First-principles data

| Compound | Case | Theory | Remark | Result |
|---|---|---|---|---|
| F on O's site in amorphous In-Zn oxide (In:Zn = 1:5) | at an O site originally bonded to Zn at 1.96 Å, Zn at 1.99 Å, Zn at 2.01 Å, Zn at 2.09 Å | HSE06 | a learned potential made the glass; not checked against measurements; one site in one model | V_O filling energy per ½F2 (charge 0 vacant, +1 occupied, εF at the CBM, negative if energy is released) -4.43 eV; V_O filling energy per ½F2 (charge +2 vacant, +1 occupied, εF at the CBM, negative if energy is released) -3.84 eV |
| substitutional chlorine impurity (Cl_O) in low-density (5.24 g cm⁻³) amorphous InGaZnO4 | at an O site originally bonded to Ga at 1.81 Å, Ga at 1.86 Å, Zn at 2.00 Å | HSE06 (relaxed in HSE06) | a learned potential made the glass; not checked against measurements; one site in one model | V_O filling energy per ½Cl2 (charge 0 vacant, +1 occupied, εF at the CBM, negative if energy is released) -1.69 eV; V_O filling energy per ½Cl2 (charge +2 vacant, +1 occupied, εF at the CBM, negative if energy is released) -2.99 eV |
| F on O's site in amorphous In-Ga oxide (In:Ga = 1:1) | at an O site originally bonded to Ga at 1.82 Å, Ga at 2.01 Å, In at 2.16 Å, In at 2.20 Å | HSE06 | a learned potential made the glass; not checked against measurements; one site in one model | V_O filling energy per ½F2 (charge 0 vacant, +1 occupied, εF at the CBM, negative if energy is released) -4.13 eV; V_O filling energy per ½F2 (charge +2 vacant, +1 occupied, εF at the CBM, negative if energy is released) -3.55 eV |
| F_O defect in a-Ga-Zn-O (Ga/Zn = 1/1) | at an O site originally bonded to Ga at 1.80 Å, Zn at 1.85 Å, Zn at 1.96 Å | HSE06 | a learned potential made the glass; not checked against measurements; one site in one model; includes a lasting rearrangement of the glass | V_O filling energy per ½F2 (charge 0 vacant, +1 occupied, εF at the CBM, negative if energy is released) -3.27 eV; V_O filling energy per ½F2 (charge +2 vacant, +1 occupied, εF at the CBM, negative if energy is released) -4.89 eV |
| F_O in a-Ga2O3 | at an O site originally bonded to Ga at 1.83 Å, Ga at 1.90 Å, Ga at 1.93 Å | HSE06 (relaxed in HSE06) | a learned potential made the glass; not checked against measurements; one site in one model | V_O filling energy per ½F2 (charge 0 vacant, +1 occupied, εF at the CBM, negative if energy is released) -3.54 eV; V_O filling energy per ½F2 (charge +2 vacant, +1 occupied, εF at the CBM, negative if energy is released) -5.69 eV |
| F_O defect in a-Ga-Zn-O (Ga/Zn = 2/1) | at an O site originally bonded to Ga at 1.84 Å, Ga at 1.86 Å, Ga at 1.89 Å | HSE06 | a learned potential made the glass; not checked against measurements; one site in one model | V_O filling energy per ½F2 (charge 0 vacant, +1 occupied, εF at the CBM, negative if energy is released) -3.80 eV; V_O filling energy per ½F2 (charge +2 vacant, +1 occupied, εF at the CBM, negative if energy is released) -5.03 eV |
| fluorine-on-oxygen substitutional defect in amorphous indium-gallium-zinc oxide (In:Ga:Zn molar ratio of 2:3:1) | at an O site originally bonded to Ga at 1.88 Å, Ga at 2.02 Å, Zn at 2.12 Å, In at 2.22 Å | r2SCAN | a learned potential made the glass; not checked against measurements; one site in one model | V_O filling energy per ½F2 (charge 0 vacant, +1 occupied, εF at the CBM, negative if energy is released) -5.10 eV; V_O filling energy per ½F2 (charge +2 vacant, +1 occupied, εF at the CBM, negative if energy is released) -4.26 eV |
| F on O's site in amorphous In-Zn oxide (In:Zn = 1:1) | at an O site originally bonded to Zn at 1.93 Å, In at 2.11 Å, In at 2.13 Å, In at 2.62 Å | r2SCAN | a learned potential made the glass; not checked against measurements; one site in one model | V_O filling energy per ½F2 (charge 0 vacant, +1 occupied, εF at the CBM, negative if energy is released) -4.67 eV; V_O filling energy per ½F2 (charge +2 vacant, +1 occupied, εF at the CBM, negative if energy is released) -4.35 eV |